formula	case	functional	remark	result
vacancy-compensated Si-doped rocksalt Zn₀.₆₇Mg₀.₃₃O (Si on 4.17% and vacancies on 4.17% of all cation sites)	σ = 0, single SQS configuration, Zn₂₈Mg₁₆Si₂O₄₈	r2SCAN+rVV10	-	effective coordination number of Zn 5.9; average bond distance of Zn to its bonded neighbors 2.114 Å; effective coordination number of Mg 5.8; average bond distance of Mg to its bonded neighbors 2.091 Å; effective coordination number of Si 5.9; average bond distance of Si to its bonded neighbors 1.824 Å
layered hexagonal (held flat) ZnO with La on 8.33% of the cation sites and compensating vacancies on 4.17% of the cation sites	stress-free, one quasi-random Zn42La4O48 cell	r2SCAN+rVV10	-	effective coordination number of Zn 4.1; average bond distance of Zn to its bonded neighbors 2.008 Å; effective coordination number of La 4.8; average bond distance of La to its bonded neighbors 2.338 Å; effective coordination number of O 3.8; average bond distance of O to its bonded neighbors 2.019 Å
ZB ZnO containing zirconium dopants on 2.08% of cation sites and compensating cation vacancies at a site fraction of 2.08%	σ = 0, single SQS configuration, Zn₄₆ZrO₄₈	r2SCAN+rVV10	-	effective coordination number of Zn 4.0; average bond distance of Zn to its bonded neighbors 1.964 Å; effective coordination number of Zr 3.9; average bond distance of Zr to its bonded neighbors 1.976 Å; effective coordination number of O 3.9; average bond distance of O to its bonded neighbors 1.965 Å
rock-salt CaO with 4 Zn for Ca in 16 formula units	one quasi-random cell, stress-free, space group P1	r2SCAN+rVV10	not checked against measurements; functionals give different space groups	effective coordination number of Zn 5.5; largest Zn displacement magnitude u_max from ideal positions 0.26 Å; largest O displacement magnitude u_max from ideal positions 0.22 Å